First-principles data

| formula | space group | case | functional | remark | result |
|---|---|---|---|---|---|
| ordered Sn0.25Ge0.75 | No. 156 | substitutional Bi on the Ge site (next to 1 Ge and 3 Sn), 1-in-27 replacement | r²SCAN | doubtful: it includes the strain energy of another functional's geometry | substitution energy 1.08 eV |
| collapsed tetragonal CaFe2As2(1 0 0) surface | - | film thickness 5.9 Å | LDA | doubtful | density of states within about 0.2 eV of the Fermi level 1.074 states/eV per atom |